Computed values

Compound  Case  Method  Remark  Tensile surface stress along the 5.08 Å in-plane lattice vector (compression negative) [N/m]  τ⊥ (surface stress normal to the 5.08 Å cell edge, tension positive) [N/m]  Shear surface stress along the 5.08 Å cell edge (absolute value) [N/m]
a free-standing (112) film of 8 cation layers cut from tetragonal (P42/nmc) ZrO2  indexed on a 3.6 × 3.6 × 5.2 Å cell, with 3 × (O replaced by 2 F) on each face per 37 Å² cell  r²SCAN+rVV10  not checked against measurements; it may have no barrier to the lower form; only metastable  0.85  -1.08  0.56